First-principles data

amorphous InGaZnO4 (a-InGaZnO4), O atom (bonded to 1 Ga and 2 Zn; 3.39 Å from the defect) at an O vacancy holding two H (charge +2; as one H on metal and a hydroxyl; the missing O was bonded to 1 Ga and 3 Zn; nearest metals Zn at 1.8 Å, Zn at 1.9 Å, Zn at 2.7 Å, Ga at 3.1 Å and In at 3.4 Å) by r2SCAN meta-GGA (remark: such values missed their lab check; a learned potential made the glass) -> ¹⁷O C_Q 3.68 MHz, electric-field-gradient (EFG) asymmetry η 0.49
amorphous In-Ga-Zn oxide (In:Ga:Zn = 2:2:1), O atom (bonded to 2 In and 1 Ga; 2.74 Å from the defect) at interstitial H (charge +1; as a hydroxyl; nearest metals Ga at 2.3 Å, Ga at 2.3 Å, Zn at 2.4 Å, Zn at 2.5 Å and In at 2.6 Å) by HSE06 on r²SCAN geometries (remark: such values missed their lab check; a learned potential made the glass; includes a lasting rearrangement of the glass) -> ¹⁷O C_Q 4.86 MHz
amorphous In-Ga-Zn-O (In:Ga:Zn = 5:1:6), O atom (bonded to 2 In and 2 Zn; 3.83 Å from the defect) at interstitial H (charge -1; as a hydroxyl; nearest metals Zn at 2.4 Å, Ga at 2.5 Å, Zn at 2.6 Å, In at 2.8 Å and In at 3.0 Å) by HSE06 on r²SCAN geometries (remark: such values missed their lab check; a learned potential made the glass; it may ionize in a larger cell; metals trap two of the electrons, and in HSE06 such forms are almost never as stable as charge +1) -> ¹⁷O C_Q 2.11 MHz